Computed values

r²SCAN+U run on Ba₃Sr₅Mo₈O₂₄ [P222, orthorhombic] finished: minimum molybdenum–oxygen bond distance d_min = 1.98 Å, minimum strontium–oxygen bond distance d_min = 2.67 Å, minimum barium–oxygen bond distance d_min = 2.77 Å
r²SCAN+rVV10 run on Ag5HgCl12 [P-1] finished: minimum silver–chlorine bond distance d_min = 2.45 Å, minimum mercury–chlorine bond distance d_min = 2.58 Å
r²SCAN run on Ba5AlRh2O11 [Pnma] finished: minimum aluminum–oxygen bond distance d_min = 1.73 Å, minimum rhodium–oxygen bond distance d_min = 1.91 Å, minimum barium–oxygen bond distance d_min = 2.51 Å
r²SCAN run on Gd7Pt3 [P63mc] finished: minimum gadolinium–platinum bond distance d_min = 2.87 Å
r²SCAN+rVV10 run on BaGa [R-3m, rhombohedral] finished: closest Ga–Ga contact distance = 2.55 Å, minimum barium–gallium bond distance d_min = 3.49 Å
r²SCAN run on TmCo4B [P6/mmm] finished: minimum cobalt–boron bond distance d_min = 2.04 Å, closest Co–Co contact distance = 2.40 Å, minimum thulium–boron bond distance d_min = 2.87 Å, minimum thulium–cobalt bond distance d_min = 2.87 Å
r²SCAN run on α-Th₂Fe₇ finished: closest Fe–Fe contact distance = 2.51 Å, minimum thorium–iron bond distance d_min = 2.98 Å
r²SCAN+rVV10 run on Rb₃Sn₄Cl₁₂ [Im-3, cubic] finished: minimum tin–chlorine bond distance d_min = 2.72 Å, minimum rubidium–chlorine bond distance d_min = 3.39 Å